Calculated properties

- YAG (Al5Y3O12) [No. 230], Pd_Y center: HSE06 (remark: less sure for a partly filled d or f shell; the host's gap may be too narrow) transition level ε(+/0) measured from the VBM 1.28 eV, donor ionization energy (+/0) 5.00 eV, acceptor ionization energy (0/−) 2.34 eV, transition level ε(0/−) measured down from the CBM 3.95 eV, transition level ε(−/2−) measured from the VBM 4.04 eV, transition level ε(−/2−) measured down from the CBM 2.24 eV